Computed values

r2SCAN on HSE06 geometries predicts that the fluorine-nitrogen pair (F_C–N_i) in 4H-SiC (P63mc, #186) (4H polytype, charge +1, spin 1/2, on the hexagonal site of C, about Cs symmetry, nucleus: C with 4 Si at 1.85 to 1.89 Å, 2.64 Å from the atom with the most spin, mean of 2 alike) (remark: a lower, rearranged state exists; in a test radical the isotropic part was over 25% off the all-electron value) has an isotropic ¹³C hyperfine coupling a of 3.93 MHz and an axial ¹³C hyperfine coupling b (A∥ = a + 2b) of 2.64 MHz.